Relaxed structures from a DFT study of Zn on Pt's site at the 1/2⟨110⟩ edge dislocation in Pt (Fm-3m)

They can include metastable forms and reference structures, such as a clean host or a free molecule. Learned potentials proposed many of the starting structures, and made any amorphous part.

The defect in the perfect supercell (Pt287Zn), relaxed in PBEsol with the first 48 atoms held:
288
Lattice="22.173 0 0 11.0865 20.3671 0 0 0 9.6012" pbc="T T T"
Pt 5.543 6.789 0
Pt 8.315 6.789 0
Pt 11.087 6.789 0
Pt 13.858 6.789 0
Pt 9.701 2.263 0.8
Pt 18.016 9.052 0.8
Pt 20.787 9.052 0.8
Pt 23.559 9.052 0.8
Pt 20.787 15.841 0.8
Pt 8.315 4.526 1.6
Pt 11.087 4.526 1.6
Pt 19.401 11.315 1.6
Pt 22.173 11.315 1.6
Pt 9.701 0 2.4
Pt 6.929 6.789 2.4
Pt 9.701 6.789 2.4
Pt 12.472 6.789 2.4
Pt 20.787 13.578 2.4
Pt 16.63 9.052 3.2
Pt 19.401 9.052 3.2
Pt 22.173 9.052 3.2
Pt 24.945 9.052 3.2
Pt 9.701 4.526 4.001
Pt 20.787 11.315 4.001
Pt 5.543 6.789 4.801
Pt 8.315 6.789 4.801
Pt 11.087 6.789 4.801
Pt 13.858 6.789 4.801
Pt 9.701 2.263 5.601
Pt 18.016 9.052 5.601
Pt 20.787 9.052 5.601
Pt 23.559 9.052 5.601
Pt 20.787 15.841 5.601
Pt 8.315 4.526 6.401
Pt 11.087 4.526 6.401
Pt 19.401 11.315 6.401
Pt 22.173 11.315 6.401
Pt 9.701 0 7.201
Pt 6.929 6.789 7.201
Pt 9.701 6.789 7.201
Pt 12.472 6.789 7.201
Pt 20.787 13.578 7.201
Pt 16.63 9.052 8.001
Pt 19.401 9.052 8.001
Pt 22.173 9.052 8.001
Pt 24.945 9.052 8.001
Pt 9.701 4.526 8.801
Pt 20.787 11.315 8.801
Pt 8.315 0.002 0.001
Pt 11.086 0.001 0.001
Pt 16.628 13.579 -0.001
Pt 19.4 13.578 0
Pt 22.174 13.578 0
Pt 24.946 13.579 -0.001
Pt 20.787 2.247 0.796
Pt 1.389 2.268 0.801
Pt 4.155 2.261 0.798
Pt 6.927 2.263 0.8
Pt 12.475 2.262 0.8
Pt 15.246 2.261 0.798
Pt 18.013 2.268 0.801
Pt 6.93 9.054 0.8
Pt 9.701 9.055 0.8
Pt 12.472 9.054 0.8
Pt 15.244 9.054 0.8
Pt 26.331 9.053 0.8
Pt 12.471 15.844 0.797
Pt 15.244 15.842 0.798
Pt 18.016 15.842 0.799
Pt 23.559 15.841 0.8
Pt 26.331 15.842 0.798
Pt 29.105 15.844 0.798
Pt 9.701 15.868 0.78
Pt 2.774 4.53 1.601
Pt 5.544 4.526 1.6
Pt 13.858 4.526 1.6
Pt 16.628 4.53 1.601
Pt 19.402 4.524 1.596
Pt 22.172 4.524 1.596
Pt 8.316 11.318 1.599
Pt 11.086 11.318 1.599
Pt 13.857 11.317 1.599
Pt 16.629 11.317 1.6
Pt 24.946 11.317 1.599
Pt 27.718 11.316 1.6
Pt 11.072 18.105 1.574
Pt 13.849 18.102 1.587
Pt 16.628 18.105 1.597
Pt 19.402 18.105 1.601
Pt 22.173 18.104 1.602
Pt 24.946 18.104 1.598
Pt 27.726 18.102 1.587
Pt 30.505 18.105 1.573
Pt 6.925 -0.001 2.399
Pt 12.477 -0.001 2.4
Pt 4.157 6.789 2.4
Pt 15.244 6.789 2.4
Pt 18.016 6.79 2.4
Pt 20.787 6.787 2.398
Pt 23.559 6.79 2.399
Pt 9.701 13.574 2.405
Pt 12.469 13.58 2.399
Pt 15.24 13.581 2.4
Pt 18.013 13.58 2.4
Pt 23.561 13.579 2.4
Pt 26.334 13.581 2.4
Pt 29.105 13.579 2.399
Pt 12.461 20.362 2.391
Pt 15.235 20.364 2.393
Pt 26.34 20.363 2.393
Pt 29.114 20.361 2.391
Pt 31.874 20.362 2.404
Pt 2.769 2.261 3.198
Pt 5.54 2.261 3.199
Pt 8.314 2.262 3.2
Pt 11.088 2.262 3.2
Pt 13.862 2.261 3.199
Pt 16.633 2.261 3.197
Pt 19.402 2.26 3.197
Pt 22.173 2.26 3.197
Pt 5.543 9.051 3.2
Pt 8.314 9.051 3.2
Pt 11.087 9.051 3.2
Pt 13.859 9.052 3.199
Pt 11.084 15.849 3.187
Pt 13.855 15.843 3.201
Pt 16.626 15.843 3.2
Pt 19.4 15.842 3.201
Pt 22.174 15.842 3.201
Pt 24.948 15.843 3.201
Pt 27.72 15.843 3.201
Pt 30.49 15.849 3.187
Pt 4.158 4.525 4.001
Pt 6.929 4.525 4.001
Pt 12.473 4.524 4
Pt 15.244 4.526 4.001
Pt 18.017 4.526 3.998
Pt 20.787 4.53 3.995
Pt 23.558 4.527 3.998
Pt 6.93 11.315 4.001
Pt 9.701 11.312 4.004
Pt 12.471 11.316 4
Pt 15.244 11.316 3.998
Pt 18.015 11.317 4
Pt 23.559 11.316 4
Pt 26.33 11.316 3.998
Pt 12.48 18.104 3.998
Pt 15.241 18.104 3.999
Pt 18.012 18.104 3.999
Pt 20.787 18.104 4
Pt 23.563 18.104 4
Pt 26.334 18.104 3.999
Pt 29.094 18.104 3.998
Pt 31.874 18.105 3.998
Pt 2.768 -0.002 4.796
Pt 5.54 -0.002 4.798
Pt 8.314 -0.001 4.799
Pt 11.088 -0.001 4.799
Pt 13.862 -0.002 4.798
Pt 16.633 -0.002 4.796
Pt 16.629 6.79 4.801
Pt 19.401 6.79 4.8
Pt 22.174 6.79 4.8
Pt 24.945 6.79 4.801
Pt 8.315 13.581 4.8
Pt 11.086 13.582 4.8
Pt 13.855 13.58 4.8
Pt 16.626 13.581 4.8
Pt 19.4 13.579 4.801
Pt 22.174 13.579 4.801
Pt 24.948 13.58 4.8
Pt 27.719 13.58 4.8
Pt 11.085 20.36 4.809
Pt 30.49 20.36 4.809
Pt 1.383 2.262 5.598
Pt 4.154 2.26 5.599
Pt 6.927 2.261 5.599
Pt 12.475 2.261 5.6
Pt 15.248 2.26 5.599
Pt 18.019 2.261 5.598
Pt 20.787 2.268 5.592
Pt 6.93 9.051 5.601
Pt 9.701 9.054 5.601
Pt 12.472 9.051 5.6
Pt 15.244 9.053 5.601
Pt 26.331 9.053 5.601
Pt 9.7 15.847 5.592
Pt 12.46 15.848 5.606
Pt 15.234 15.845 5.604
Pt 18.011 15.842 5.6
Pt 23.563 15.841 5.6
Pt 26.34 15.845 5.604
Pt 29.114 15.847 5.606
Pt 2.77 4.525 6.399
Pt 5.542 4.524 6.401
Pt 13.859 4.524 6.4
Pt 16.631 4.524 6.399
Pt 19.402 4.523 6.399
Pt 22.172 4.523 6.399
Pt 8.316 11.317 6.402
Pt 11.086 11.317 6.402
Pt 13.86 11.311 6.398
Pt 16.63 11.316 6.4
Pt 24.944 11.316 6.4
Pt 27.714 11.311 6.398
Pt 11.069 18.104 6.422
Pt 13.848 18.107 6.41
Pt 16.628 18.104 6.401
Pt 19.401 18.104 6.398
Pt 22.173 18.103 6.398
Pt 24.946 18.104 6.402
Pt 27.725 18.106 6.41
Pt 30.503 18.104 6.421
Pt 4.157 -0.001 7.2
Pt 6.93 0 7.2
Pt 12.472 -0.001 7.2
Pt 15.244 -0.001 7.2
Pt 4.157 6.788 7.201
Pt 15.245 6.787 7.201
Pt 18.016 6.787 7.2
Pt 20.787 6.786 7.2
Pt 23.558 6.787 7.2
Pt 9.701 13.595 7.2
Pt 12.475 13.573 7.196
Pt 15.242 13.581 7.2
Pt 18.013 13.579 7.2
Pt 23.561 13.578 7.2
Pt 26.333 13.58 7.2
Pt 29.099 13.573 7.196
Pt 31.873 20.341 7.216
Pt 12.47 20.365 7.199
Pt 29.104 20.365 7.199
Pt 19.404 2.248 8
Pt 22.17 2.248 8
Pt 2.769 2.262 8
Pt 5.542 2.262 8
Pt 8.314 2.263 8
Pt 11.088 2.263 8.001
Pt 13.86 2.262 8
Pt 16.632 2.262 8
Pt 5.544 9.051 8.002
Pt 8.316 9.054 8.002
Pt 11.086 9.055 8.002
Pt 13.858 9.051 8.001
Pt 13.845 15.847 8.005
Pt 16.628 15.842 8
Pt 19.402 15.84 7.999
Pt 22.173 15.839 7.999
Pt 24.946 15.841 8
Pt 27.729 15.846 8.005
Pt 11.071 15.867 8.005
Pt 30.504 15.867 8.005
Pt 4.156 4.525 8.801
Pt 6.928 4.526 8.801
Pt 12.474 4.525 8.801
Pt 15.245 4.525 8.801
Pt 18.017 4.524 8.799
Pt 20.787 4.516 8.798
Pt 23.557 4.524 8.799
Pt 6.931 11.318 8.801
Pt 9.701 11.326 8.801
Pt 12.471 11.318 8.801
Pt 15.243 11.316 8.799
Pt 18.014 11.316 8.801
Pt 23.56 11.315 8.801
Pt 26.332 11.316 8.8
Pt 12.439 18.105 8.799
Pt 15.251 18.104 8.799
Pt 18.023 18.105 8.799
Pt 20.787 18.104 8.801
Pt 23.551 18.104 8.801
Pt 26.324 18.104 8.8
Pt 29.135 18.104 8.798
Zn 31.874 18.105 8.798
Pt 5.542 0 9.6
Pt 13.86 -0.001 9.6
Pt 16.63 6.79 9.6
Pt 19.402 6.787 9.599
Pt 22.172 6.787 9.599
Pt 24.944 6.79 9.6
Pt 8.318 13.594 9.598
Pt 11.084 13.594 9.598
Pt 13.856 13.58 9.599
Pt 27.719 13.58 9.599
Pt 11.07 20.342 9.591
Pt 30.504 20.342 9.592
Pt 13.846 20.362 9.593
Pt 27.729 20.362 9.593
